Compound & Symmetry & Case & Functional & Result \\
\hline
AuNb₄Ta₅ & P4/mmm & recoil-free γ-ray resonance absorption by gold-197 & r²SCAN & quadrupole splitting (Au) -2.05 mm/s; field gradient Vzz (Au) -19.3 ×10²¹ V/m²; field gradient's asymmetry (Au) 0.00 \\
IrFeTi₂Sb₂ & R3m & recoil-free γ-ray resonance absorption by iridium-193 & r²SCAN & quadrupole splitting (Ir) -0.34 mm/s; field gradient Vzz (Ir) -2.19 ×10²¹ V/m²; field gradient's asymmetry (Ir) 0.00 \\